With GGA-PBEsol, we obtain for P substituting for As in ThCr2Si2-type BaRh2As2 (substitution level 1/10) a density of states within about 0.4 eV of the Fermi level of 0.640 states/eV per atom.